Simulation summary

When zirconia (ZrO2) (No. 137) (uniaxial [110] strain of +1%) is calculated with DFT-PBE, the lowest optical phonon at the zone centre (negative if imaginary) is 61.02 cm⁻¹. When Ho3Fe4Ge4 (Immm) is calculated with DFT-PBE, the formation energy is -0.5 eV/atom. We ran SCAN on MgNi2O4 (No. 70) (remark: not the ground state) and found that its density of states within about 0.4 eV of the Fermi level is 0.217 states/eV per atom and its largest spin moment on one atom is 0.932 μB. We ran PET-OMAD-S (machine-learned potential) on SbB2N3 (No. 12) (remark: doubtful: it includes the strain energy of another functional's geometry) and found that its formation energy is -0.4 eV/atom. When Ti4Al2CN (No. 164) (+1.5% (0001) biaxial strain) is calculated with DFT-PBE, the volume is 14 Å³/atom. When GaAlNAs (No. 25) (uniaxial [100] strain of -0.75%) is calculated with PW91, the density of states within about 0.2 eV of the Fermi level is 0.129 states/eV per atom. We ran DFT-PBE on InYAl2N4 (No. 111) (+1% (110) biaxial strain) and found that its lattice constant a is 4.725 Å, its lattice constant c is 4.949 Å, its density is 4.716 g/cm³, its mean distance to the nearest neighbour is 2.021 Å, its shortest distance from Al to its first shell of neighbours is 1.952 Å and its longest distance from Al to its first shell of neighbours is 1.968 Å. We ran AM05 on zinc selenide (ZnSe) (No. 186) (cell parameters taken from ZnS) and found that its calculated band gap is 1.8 eV. Experimentally, unstrained ZnSe (wurtzite, P63mc) has a band gap of 2.8 eV (300 K, direct). When 2H-SiC (P63mc) (-0.5% uniaxial strain along [0001]) is calculated with rSCAN, the hole mass (harmonic mean over directions) is 0.750 m_e. When unstrained SiC (4H, P63mc) is measured, the hole mass is 1 m_e (300 K). When Ge3Si3N8 (No. 5) (uniaxial [100] strain of +1%) is calculated with PET-MAD-S 1.6 (machine-learned potential), the volume is 10 Å³/atom. We ran DFT-PBE on Pb6SeTe5 (No. 12) (-1.2% (100) biaxial strain) and found that its longest distance from Te to its first shell of neighbours is 3.280 Å. When a 2D slab of niobium diselenide (NbSe2) (in-plane strain: -1.2%, biaxial) is calculated with DFT-PBE (remark: without LO-TO splitting), the highest zone-center phonon is 293 cm-1. When Ni3Cu3Sn2 (Pmm2) (+1.2% uniaxial strain along [001]) is calculated with RPBE, the density of states within about 0.2 eV of the Fermi level is 0.570 states/eV per atom. When a 2D slab of AgBP2S6 (in-plane strain: -1.5%, biaxial) is calculated with PBE0@PBE, the electron affinity is 3.7 eV. We ran DFT (LDA) on Cs2KYCl6 (No. 225) (remark: doubtful) and found that its hole mass (harmonic mean over directions) is 2.176 m_e. When NbSSe (No. 187) (P-6m2-ordered, unlike-pair fraction 5%) is calculated with DFT (LDA) (remark: doubtful: it includes the strain energy of another functional's geometry), the formation energy is -1.1 eV/atom.